Al3N4Sc (space group P3m1) by PBEsol on HSE06 bands + spin-orbit coupling → electron mobility (directional average, 300 K) 42.74 cm² V⁻¹ s⁻¹, basal-plane electron mobility at room temperature 64.01 cm² V⁻¹ s⁻¹, c-axis electron mobility at room temperature 0.192 cm² V⁻¹ s⁻¹, electron mobility at room temperature averaged over directions in the strained plane 64.01 cm² V⁻¹ s⁻¹, electron mobility μe normal to the strain plane at room temperature 0.192 cm² V⁻¹ s⁻¹, directionally averaged hole mobility at room temperature 45.32 cm² V⁻¹ s⁻¹
CMo2 (space group P-3m1) by PET-OMAD-S (machine-learned potential) (remark: without LO-TO splitting) → top zone-centre optical mode 636 cm^-1
ILiO6Ti2 (space group R3) by DFT-HSE06 → computed band gap 1.5 eV
Bi2P2Sc3Ti (space group P3m1) by DFT-PBEsol → DOS within ~0.2 eV of EF 0.775 states/eV per atom, G_VRH 31.01 GPa, modulus of elasticity (Hill average) 83.23 GPa, C11 107.7 GPa, C12 80.25 GPa, C13 69.76 GPa
Ge6TaV2 (space group C222) by vdW-DF3-opt1 → cell volume per atom 15 Å³/atom
As3Be4Na (space group P4/mmm) by r²SCAN0 → computed Eg^dir 2.521 eV
CuInPdTi (space group F-43m) by DFT-r2SCAN (remark: without LO-TO splitting) → top zone-centre optical mode 203 cm^-1
Al3NbTa2Ti3W3 (space group Imm2) by DFT-r2SCAN → ρ 10.40 g/cm³, average nearest-neighbour interatomic distance 2.766 Å, unit-cell parameter a 4.523 Å, b 13.57 Å, cell parameter along the c axis 6.403 Å, mean separation ⟨d⟩ between niobium and its 8 closest neighbors 2.771 Å
Ca3Ge4Sr (space group Cm), -2% uniaxial strain along [100] by DFT-HSE06 → cell volume per atom 26 Å³/atom
Pb4S5Zn (space group I-4m2) by TASK → computed band gap 1.6 eV
InSe4Ta (space group P2/c), +2% uniaxial strain along [100] by DFT-PBEsol → DOS within ~0.4 eV of EF 0.225 states/eV per atom, total energy per atom referenced to zero strain 1.265 meV/atom, σ (uniaxial, tension positive) 0.882 GPa
CSc2ZnZr (space group P4/mmm) by WC → DOS within ~0.4 eV of EF 0.849 states/eV per atom
S3SeZn4 (space group Pmm2) by DFT-r2SCAN → cell volume per atom 20 Å³/atom
As2BeK2Rb2 (space group R-3m) by HISS → computed band gap 1.6 eV
InNbRu2 (space group I4/mmm) by DFT-r2SCAN → cell volume per atom 16 Å³/atom
MoZr7 (space group P4/mmm) by DFT (LDA) → computed band gap 0.0 eV
Al4AsSb3 (space group R-3m) by DFT (LDA) → DOS within ~0.2 eV of EF 0.408 states/eV per atom
Al3GaGeSb2Te (space group Cm) by WC (remark: doubtful: it includes the strain energy of another functional's geometry) → formation energy from the elements -0.1 eV/atom
CuIn2PtTi2 (space group P-6m2) by DFT-r2SCAN → phonon-induced electrical resistivity parallel to the basal plane at room temperature 89.02 μΩ cm, phonon-induced electrical resistivity in the c direction at room temperature 21.69 μΩ cm, e-ph coupling constant 0.599, electron mean free path (EMFP) at room temperature 2.624 nm
Ge3IrLa (space group I4mm) by DFT-PBEsol → formation energy from the elements -0.8 eV/atom
Ag2Al3Sr (space group P6/mmm) by DFT-r2SCAN → cell volume per atom 20 Å³/atom
potassium aluminate (space group P63/mmc) by r²SCAN+D3(BJ)-ATM (remark: without LO-TO splitting) → top zone-centre optical mode 795 cm^-1
Er2SbSe (space group R-3m) by mBEEF → formation energy from the elements -1.6 eV/atom
Ge5IrTi2 (space group C222) by WC (remark: doubtful: it includes the strain energy of another functional's geometry) → formation energy from the elements -0.4 eV/atom